Computed values

sinoite (Si₂N₂O), Bi incorporated on the Si sublattice, charge -2, spin 1/2, about C1 symmetry, nucleus: Bi with 1 O at 2.08 Å and 1 N at 2.24 Å, part of the defect and with the most spin; PBEsol on HSE06 geometries (remark: this charge is never the stable one; the isotropic part lacks core polarization); A_iso(²⁰⁹Bi) -1099 MHz; anisotropic ²⁰⁹Bi hyperfine constant b (A∥ = a + 2b) 726 MHz